Calculated properties

compound & functional & result \\
\hline
Fm-3m Al(111) on P4/mbm Hf3Ge2(100) & r2SCAN+rVV10 & separation work 2.82 J/m²; shortest interatomic distance across the interface 2.49 Å; V_CPD 0.693 eV \\
antifluorite K₂Te(110) with an orthorhombic InGaN₂(100) [wurtzite (11-20)] overlayer & r2SCAN+rVV10 & separation work 0.664 J/m²; shortest interatomic distance across the interface 2.81 Å; interface dipole (ID) 0.872 eV \\